Compound & System & Theory & Remark & Result \\
\hline
Ge(111), with one H on each top Ge atom & etch step (*Ge)GeH2F → *GeH + GeHF(g) (GeHF leaving), 1.25 nm² cell & transition-state theory on HSE06-D3(BJ)//r2SCAN+rVV10 with a CCSD(T) cluster correction & r2SCAN+rVV10 missed its lab check on barriers & log₁₀[k(25 °C)/s⁻¹] for the barrier-crossing step -16.8; log₁₀[k(250 °C)/s⁻¹] for the barrier-crossing step -4.0; log₁₀[k(600 °C)/s⁻¹] for the barrier-crossing step 2.8 \\
otherwise Cl-passivated Si(001)-(2 × 1) surface & reaction F* + H* → HF(g) (recombinative desorption) at the two atoms of one dimer (Si-F and Ge-H), calculated in a cell of 2.36 square nanometers & transition-state theory on HSE06-D3(BJ)//r2SCAN+rVV10 & r2SCAN+rVV10 missed its lab check on barriers; the products lie above the transition state & common logarithm of the barrier-crossing rate coefficient in s⁻¹ at 400 °C -4.8; common logarithm of the barrier-crossing rate coefficient in s⁻¹ at 600 °C -0.7; common logarithm of the barrier-crossing rate coefficient in s⁻¹ at 800 °C 2.0; common logarithm of the barrier-crossing rate coefficient in s⁻¹ at 1000 °C 3.7 \\
(0001) surface of β-Si$_{3}$N$_{4}$ covered by 6.0 NH$_{2}$ and 6.0 NH per nm² & reaction N-H* + HfI4 → N-HfI3* + HI (first ligand exchange), cell cross-section 1.50 nm² parallel to the surface & transition-state theory on HSE06-D3(BJ)//r2SCAN+rVV10 & r2SCAN+rVV10 missed its lab check on barriers; a lower path may exist; the products lie above the transition state & log10 k (s⁻¹) for barrier crossing from the adsorbed state, 100 °C 6.3; log10 k (s⁻¹) for barrier crossing from the adsorbed state, 200 °C 7.6; log10 k (s⁻¹) for barrier crossing from the adsorbed state, 300 °C 8.4; log10 k (s⁻¹) for barrier crossing from the adsorbed state, 400 °C 9.0 \\
low-cristobalite SiO$_{2}$(101) carrying 4.9 single silanol (≡Si–OH) sites per nm² & etch step (*O)3SiCl + HF(g) + H2O(g) → (*O)3SiF + HCl(g) + H2O(g) (HF replacing Cl, with H2O as the proton's relay), computational cell spanning 1.63 nm² in the surface plane & transition-state theory on HSE06-D3(BJ)//r2SCAN+rVV10 & r2SCAN+rVV10 missed its lab check on barriers & log₁₀ of the surface reaction rate constant k (s⁻¹) from the adsorbed state at 25 °C -8.6; log₁₀ of the surface reaction rate constant k (s⁻¹) from the adsorbed state at 600 °C 5.0 \\
H-saturated Si(100)-(2×1) dimer surface, one H per dimer atom & reaction Si-H* + VO(OiPr)3 → Si-VO(OiPr)2* + iPrOH (ligand exchange on a hydrogen-ended surface), cell cross-section 1.18 nm² parallel to the surface & transition-state theory on rev-vdW-DF2//r2SCAN+rVV10 & not checked against measurements; crowded by its periodic images & log10 k (s⁻¹) for barrier crossing from the adsorbed state, 100 °C -7.1; log10 k (s⁻¹) for barrier crossing from the adsorbed state, 200 °C -2.9; log10 k (s⁻¹) for barrier crossing from the adsorbed state, 300 °C -0.2; log10 k (s⁻¹) for barrier crossing from the adsorbed state, 400 °C 1.7 \\
GaN(10-10) surface without adsorbates & reaction NH3 → NH2* + H* (dissociative adsorption), cell cross-section 0.99 nm² parallel to the surface & transition-state theory on ωB97M-V//r2SCAN+rVV10 & r2SCAN+rVV10 missed its lab check on barriers & log10 k (s⁻¹) for barrier crossing from the adsorbed state, 100 °C 10.5; log10 k (s⁻¹) for barrier crossing from the adsorbed state, 200 °C 10.9; log10 k (s⁻¹) for barrier crossing from the adsorbed state, 300 °C 11.3; log10 k (s⁻¹) for barrier crossing from the adsorbed state, 400 °C 11.5 \\
non-crystalline InGaZnO$_{4}$ with 6.9 surface OH per nm² & reaction O-Hf(C5H5)(NMe2)2* + H2O → O-Hf(C5H5)(NMe2)(OH)* + HNMe2 (co-reactant's ligand exchange; following O-H* + HfCp(NMe2)3 → O-Hf(C5H5)(NMe2)2* + HNMe2; the grafted Hf is bonded to two O of the surface), cell cross-section 1.16 nm² parallel to the surface & transition-state theory on RPBE//r2SCAN+rVV10 & r2SCAN+rVV10 missed its lab check on barriers; a higher saddle may lie on the way; a lower path may exist; one patch of a glass that a learned potential made; the saddle may be that of another motion & log10 k (s⁻¹) for barrier crossing from the adsorbed state, 300 °C 10.8 \\
hydrogen-terminated InN(000-1) surface & reaction GaCl3(g) + H* → GaCl2* + HCl(g) (exchange with a surface group; the molecule's Cl atom bonds to the surface group's H atom, and the rest of the molecule stays on the surface) at a surface N atom, 0.75 ML H coverage, 1.30 nm² surface cell & transition-state theory on RPBE//r2SCAN+rVV10 & not checked against measurements; the saddle may be that of another motion & log10 k (s⁻¹) for barrier crossing from the adsorbed state, 400 °C -4.5; log10 k (s⁻¹) for barrier crossing from the adsorbed state, 550 °C -1.0; log10 k (s⁻¹) for barrier crossing from the adsorbed state, 700 °C 1.4 \\